Task: estimate the r2SCAN+rVV10 shifted to the HSE06 gap result for monoclinic BaUBr₆ in Cc.
Answer: n at 589 nm along the indicatrix axis 31° from the crystallographic c axis 1.80, index of refraction at 19° to the a-axis for a wavelength of 589 nm 1.83 and RI at 589 nm (along b) 1.84

Task: estimate the r2SCAN meta-GGA result for TiVInC in P-6m2.
Answer: reflectance (λ = 450 nm) 49 %, reflectance (λ = 550 nm) 51 %, reflectance (λ = 633 nm) 48 % and reflectance (λ = 650 nm) 49 %

Q: What does r2SCAN meta-GGA give for MoRhPt4 in C2/m?
A: The reflectance (λ = 450 nm) is 70 %, the reflectance (λ = 550 nm) is 71 %, the reflectance (λ = 633 nm) is 70 % and the reflectance (λ = 650 nm) is 70 %.

Task: estimate the r2SCAN meta-GGA result for triclinic K₄ZnW₃O₁₂ in P1̄.
Answer: elastic constant C11 52.7 GPa, elastic constant C12 17.5 GPa, elastic constant C13 17.5 GPa, elastic constant C22 55.9 GPa, elastic constant C23 24.5 GPa and elastic constant C33 58.3 GPa